Simulation summary

HSE gives NaSrTaSiO6 (F-43m, cubic) a formation energy of -2.8 eV atom⁻¹.
r²SCAN predicts that PtSi2 (Fm-3m, cubic) has a formation energy of -0.4 eV atom⁻¹.
r²SCAN predicts that LuTiO3 (Pnma) has a formation energy of -3.5 eV atom⁻¹.
r2SCAN+rVV10 gives Bi2GeTe5 (P-1, triclinic) a formation energy of -0.1 eV atom⁻¹.
r²SCAN gives ZrS (P4/nmm, tetragonal) a formation energy of -1.7 eV atom⁻¹.
r²SCAN predicts that RhPt2Cu (Cmmm, orthorhombic) has a formation energy of -0.1 eV atom⁻¹.
r²SCAN gives Sr2CuSF3 (P4/nmm, tetragonal) a formation energy of -3.1 eV atom⁻¹.
r²SCAN predicts that NaSc2Al7C7 (P-6m2) has a formation energy of -0.4 eV atom⁻¹.
GGA-PBEsol gives NaLaNi4In4 (P2/m, monoclinic) a formation energy of -0.2 eV atom⁻¹.
r²SCAN predicts that Hf2Zr2Hg2C3 (R-3m, rhombohedral) has a formation energy of -0.8 eV atom⁻¹.
r2SCAN+rVV10 gives GeAs2Se4 (P42/m) a formation energy of -0.2 eV atom⁻¹.
r²SCAN gives MoP (P-6m2) a formation energy of -0.7 eV atom⁻¹.